Calculated properties

We ran DFT (r2SCAN) on the (20-3) surface of PtSi3P2 (P1) (ending in 0.5 Si (out of PtSi2P) over SiP) and found that its work function is 4.75 eV. We ran DFT (r2SCAN) on a (111)-oriented Ca2Zn3Si surface (Fmmm, no. 69) (outermost layer 2 Zn, subsurface 2 Ca) and found that its work function is 3.30 eV. When a (100)-oriented Nb3MoO8 surface (Cm, no. 8) (outermost layer half a layer of O, subsurface NbO) is calculated with DFT (r2SCAN), the work function is 4.10 eV. When the (101) surface of BaRhN (P42/mmc) (ending in Rh over Ba) is calculated with DFT (r2SCAN), the work function is 3.02 eV. We ran DFT (r2SCAN) on a (001)-oriented Ca2Zn3Ga4Ge surface (P-4m2, no. 115) (outermost layer Zn, subsurface 2 Ga) and found that its work function is 3.59 eV. We ran DFT (r2SCAN) on a (01-12)-oriented NdAu3Al7 surface (R-3c, no. 167) (outermost layer Al, subsurface Al and AuAl) and found that its work function is 4.00 eV. We ran DFT (r2SCAN) on the (10-12) surface of SiC (P63mc) (ending in C (out of Si2C) over Si, C (out of SiC), Si, C (out of SiC2), C (out of SiC), half a plane of Si, Si, SiC, Si, 2 C, C (out of SiC), Si2C, Si, Si, C, 2 C, SiC, 2 Si, Si and C) and found that its work function is 5.01 eV. As measured, SiC (alpha, P63mc) has a work function of 4.6 eV (300 K). We ran DFT (r2SCAN) on the (100) surface of ScNi4Sn (F-43m) (ending in 2 Ni over Sn) and found that its work function is 4.38 eV. When the (001) surface of Y5Zn4Al (P4/mmm) (ending in Zn over Y, Zn, Y, Zn, Y and Al) is calculated with DFT (r2SCAN), the work function is 4.22 eV. When a (10-10)-oriented Sc3IrGa5 surface (P-62m, no. 189) (outermost layer Sc, subsurface Ga) is calculated with DFT (r2SCAN), the work function is 3.70 eV. When a (100)-oriented D03 Cu3Al surface (outermost layer half a layer of Cu, subsurface CuAl) is calculated with DFT (r2SCAN), the work function is 4.55 eV. We ran r2SCAN+rVV10 on a (001)-oriented Ba10Bi4O3 surface (I4/mmm, no. 139) (outermost layer BaBi, subsurface Ba2O) and found that its work function is 2.31 eV. We ran DFT (r2SCAN) on a (311)-oriented TmIr2 surface (Fd-3m, no. 227) (outermost layer half a layer of Ir, subsurface Tm) and found that its work function is 4.13 eV. When the (001) surface of Y2Rh2In3 (C2/m) (ending in In over Y) is calculated with DFT (r2SCAN), the work function is 3.96 eV. We ran DFT (r2SCAN) on a (103)-oriented ThSiSe surface (I4/mmm, no. 139) (outermost layer half a layer of Si, subsurface Se) and found that its work function is 4.31 eV. When a (10-11)-oriented ordered Sr0.25Ca0.75Mg2 surface (R3m, no. 160) (outermost layer Mg, subsurface Sr) is calculated with DFT (r2SCAN), the work function is 3.15 eV. When a (0001)-oriented CsK2 surface (P6_3/mmc, no. 194) (outermost layer 3 K, subsurface Cs) is calculated with DFT (r2SCAN), the work function is 2.28 eV. When the (100) surface of BaMg12 (I4/mmm) (ending in half a plane of Mg over Mg and 4 Mg) is calculated with DFT (r2SCAN), the work function is 3.76 eV. We ran DFT (r2SCAN) on a (111)-oriented protactinium nitride surface (Fm-3m, no. 225) (outermost layer half a layer of N, subsurface Pa) and found that its work function is 3.71 eV. When a (001)-oriented Ca10Bi4O3 surface (I4/mmm, no. 139) (outermost layer O, subsurface 2 Ca) is calculated with r2SCAN+rVV10, the work function is 3.56 eV. We ran DFT (r2SCAN) on a (111)-oriented La6Mg23Sb surface (Fm-3m, no. 225) (outermost layer 3 Mg, subsurface Mg) and found that its work function is 3.37 eV. We ran DFT (r2SCAN) on a (101)-oriented D022 niobium trialuminide surface (outermost layer half a layer of Al, subsurface Al and Nb) and found that its work function is 4.44 eV. We ran DFT (r2SCAN) on a (100)-oriented Sc4ZrO surface (C2/c, no. 15) (outermost layer Sc, subsurface O) and found that its work function is 2.94 eV. When a (001)-oriented Nb2MoRh surface (P4/mmm, no. 123) (outermost layer half a layer of Rh, subsurface Nb) is calculated with DFT (r2SCAN), the work function is 4.08 eV. When a (010)-oriented Nb2Cr4Si5 surface (Ibam, no. 72) (outermost layer Si, subsurface CrSi) is calculated with DFT (r2SCAN), the work function is 4.75 eV. We ran DFT (r2SCAN) on the (111) surface of YMgAu2 (Fm-3m) (ending in Mg over Au) and found that its work function is 3.61 eV. When a (0001)-oriented YRh3B2 surface (P6/mmm, no. 191) (outermost layer 3 Rh, subsurface YB2) is calculated with DFT (r2SCAN), the work function is 4.86 eV. When a (10-10)-oriented LuAgSn surface (P-62m, no. 189) (outermost layer Sn, subsurface Lu) is calculated with DFT (r2SCAN), the work function is 4.40 eV. When a (101)-oriented TaSi surface (Immm, no. 71) (outermost layer Ta, subsurface 2 Si) is calculated with DFT (r2SCAN), the work function is 3.34 eV. We ran DFT (r2SCAN) on a (001)-oriented Ba2RhN2 surface (I4/mmm, no. 139) (outermost layer BaN, subsurface Rh) and found that its work function is 1.39 eV. When the (111) surface of A15 Nb3Pt (Pm-3n) (ending in half a plane of Pt over 3 Nb) is calculated with DFT (r2SCAN), the work function is 3.86 eV. We ran DFT (r2SCAN) on a (11-21)-oriented CaCdSn surface (P-62m, no. 189) (outermost layer 2 Sn, subsurface 2 Ca) and found that its work function is 4.15 eV.